interstitial H in amorphous In-Y oxide (In:Y = 5:1) | hybrid DFT (HSE06) (remark: a learned potential made the glass; not checked against measurements; some of its traps are shallow in r2SCAN, and may ionise in a larger cell) | site-to-site spread (1σ) in the energy of an OH group next to two trapped electrons, referenced to the hydride, for charge state -1 0.36 eV